Within DFT (r2SCAN), LaVC₂ (P6₃/mmc) (no spin) is found to have a volume of 13.6 Å³/atom.
(H3O)Cl (R3m) was studied in DFT (PBE), where its volume equals 14.6 Å³/atom.